B2 RuAl in Pm-3m, Bi substituting for Al, 1 in 16 by r2SCAN+SOC → ΔE_sub 3.2 eV
Pb4SSe3 in P4/mmm, As on the Se site (site 2 of 2), 1 in every 12 substituted by r2SCAN → ΔE_sub 1.7 eV
IrNiCuS4 in Imma, Mn on the Ni site, 1 in every 4 substituted by PBEsol → ΔE_sub -0.8 eV
Cu2PdGeSe4 in I-42m, As substituting for Se, 1 in 16 by BEEF-vdW (remark: doubtful: it includes the strain energy of another functional's geometry) → ΔE_sub 0.5 eV
ZrBaO3 in Imma, Bi on the Zr site, 1 in every 8 substituted by r2SCAN (remark: doubtful) → ΔE_sub 8.8 eV
L10 AlMn, Lu on the Mn site, 1 in every 16 substituted by MACE-MPA-0 (machine-learned potential) (remark: doubtful: it relaxed to a cell whose proportions differ from the given one's by over 8%) → ΔE_sub 1.3 eV
Fe2Mg in Fd-3m, Pb on the Mg site, 1 in every 8 substituted by HSE06 (remark: doubtful: it includes the strain energy of another functional's geometry) → ΔE_sub -0.7 eV
Ni2La5Sb in Fmmm, Bi on the Sb site, 1 in every 4 substituted by PET-OMat-S (machine-learned potential) → ΔE_sub 0.6 eV
Fe3Mn13 in Amm2, Ni on the Fe site (next to 2 Fe and 10 Mn), 1 in every 6 substituted by PET-OMat-S (machine-learned potential) → ΔE_sub 0.1 eV
Cu3PS2Se2 in Pmn21, Sb on the Se site (site 1 of 2), 1 in every 8 substituted by r2SCAN → ΔE_sub 1.4 eV
HfZrZn2 in P4/mmm, Na substituting for Zr, 1 in 8 by PET-OMat-S+D3(BJ) (machine-learned potential) → ΔE_sub 1.5 eV
TlRbBr3 in R-3, Sn on the Tl site (site 1 of 2), 1 in every 6 substituted by BEEF-vdW (remark: doubtful: it includes the strain energy of another functional's geometry) → ΔE_sub -0.7 eV
In9Co2Ca in P6/mmm, Rh on the Co site, 1 in every 6 substituted by r2SCAN+rVV10 → ΔE_sub -1.5 eV
Sr2CoAuN in P4/mmm, Ga substituting for Au, 1 in 6 by PBEsol → ΔE_sub 1.0 eV
Al2CuAgS4 in I-42m, Ge on the Al site, 1 in every 8 substituted by r2SCAN+rVV10 → ΔE_sub 3.1 eV
beta-GaCo, As on the Ga site, 1 in every 16 substituted by PBEsol → ΔE_sub 1.0 eV
4H(b)-TaSe2, Au on the Ta site (site 2 of 2), 1 in every 12 substituted by BEEF-vdW (remark: doubtful: it includes the strain energy of another functional's geometry) → ΔE_sub 3.6 eV
W5V5Ti2 in P3m1, Mn on the vanadium site (next to 2 Ti, 3 V and 9 W), 1 in every 15 substituted by r2SCAN → ΔE_sub 0.3 eV
CrRb2H5 in P4/mmm, Cd on the Cr site, 1 in every 4 substituted by MACE-MPA-0 (machine-learned potential) (remark: not the ground state) → ΔE_sub 0.8 eV
Bi2RuSc3Y3 in P31m, Cd on the Bi site, 1 in every 6 substituted by r2SCAN → ΔE_sub 1.8 eV
NaCl-type InAs, Sc on the In site, 1 in every 16 substituted by r2SCAN+SOC (remark: doubtful) → ΔE_sub -2.3 eV
tetragonal zircon BiVO4 in I41/amd, Ca substituting for Bi, 1 in 6 by rMS-RPBEl (remark: doubtful: it includes the strain energy of another functional's geometry) → ΔE_sub -2.7 eV
Al2Ru in I4/mmm, Pd on the Ru site, 1 in every 16 substituted by TM (remark: doubtful: it includes the strain energy of another functional's geometry) → ΔE_sub 0.7 eV
TiWAl6 in C2/m, Zr substituting for Ti, 1 in 6 by vdW-DF-cx (remark: doubtful: it includes the strain energy of another functional's geometry) → ΔE_sub -0.1 eV
SnCa2O4 in Pbam, Sc on the Ca site, 1 in every 8 substituted by PET-OMat-S (machine-learned potential) → ΔE_sub -0.1 eV
Mg2KRbH6 in P4/mmm, Ba on the K site, 1 in every 4 substituted by r2SCAN → ΔE_sub 0.0 eV
Nb3Si2 in P4/mbm, Mn on the Nb site (6-fold site), 1 in every 18 substituted by MACE-MPA-0 (machine-learned potential) → ΔE_sub 1.2 eV
RhSc3 in Pnma, Lu on the Sc site (12-fold site), 1 in every 24 substituted by MACE-MPA-0 (machine-learned potential) → ΔE_sub 0.1 eV
SnCd2Se4 in I-42m, Br on the Se site, 1 in every 20 substituted by MACE-MPA-0 (machine-learned potential) → ΔE_sub -0.4 eV
Ga2SrTe4 in Cccm, Ba on the Sr site, 1 in every 4 substituted by r2SCAN → ΔE_sub -0.4 eV
Sn3Ge4 in R-3m, Al substituting for Ge (site 2 of 4), 1 in 24 by HSE06 (remark: doubtful: it includes the strain energy of another functional's geometry) → ΔE_sub 0.5 eV
Ni3Ba in P63/mmc, La on the Ba site, 1 in every 8 substituted by PET-OMAD-S (machine-learned potential) → ΔE_sub -0.5 eV